With r²SCAN+rVV10, we obtain for NH<sub>4</sub>(C<sub>2</sub>HO<sub>4</sub>)(C<sub>2</sub>H<sub>2</sub>O<sub>4</sub>)·2H<sub>2</sub>O (No. 2) a mean electron mass of 6.30 m_e.
With DFT (r2SCAN), we obtain for intermetallic ZrAg<sub>2</sub>Au (No. 119) a colour CIELAB (L*) of 73, a colour CIELAB (a*) of 2, a colour CIELAB (b*) of 5 and a colour CIELAB (C*) of 5.
Calculations on Sc<sub>3</sub>RhGaAl<sub>2</sub>Si<sub>2</sub> (No. 38) with DFT (r2SCAN) yield an interband ε2 (3 eV) of 17 and an interband ε2 (5 eV) of 9.6.
Calculations on C10H17N3PbS2 (P-1) with r²SCAN+rVV10 yield an electrons per atom (filled shells, Pb 6p) of 1.3, a band centre from the valence band top (filled shells, Pb 6p) of -3.14 eV, an electrons per atom (filled shells, C 2p) of 2.8, a band centre from the valence band top (filled shells, C 2p) of -6.16 eV, an electrons per atom (filled shells, S 3p) of 4.5 and a band centre from the valence band top (filled shells, S 3p) of -2.28 eV.